Computed values

Within r2SCAN+rVV10, Ba2CaSb2 in No. 62 is found to have a net spin moment of 0.0 Bohr magnetons per atom.
Within r2SCAN+rVV10, indium oxide hydroxide (InO(OH)) in No. 31 is found to have a net spin moment of 0.0 Bohr magnetons per atom.
Within r2SCAN, Ga8Rh in No. 12 is found to have a net spin moment of 0.0 Bohr magnetons per atom.
Within r2SCAN, MoScTc3Zr in No. 160 is found to have a K_0 of 206 GPa.
Fe4MnZr in No. 216 was studied in r2SCAN, where its shear modulus of elasticity equals 60 GPa and its Young's modulus equals 156 GPa.
Within r2SCAN, O20Sn9Ti in No. 12 is found to have an enthalpy of formation of -2.0 eV atom⁻¹.
Within vdW-DF-cx, Cs2W3Mo3Te3Se3 in P-6 is found to have an enthalpy of formation of -0.5 eV atom⁻¹.
Within HSE06, NbO11Ta3Tl2 in No. 15 is found to have a calculated band-gap energy of 2.8 eV.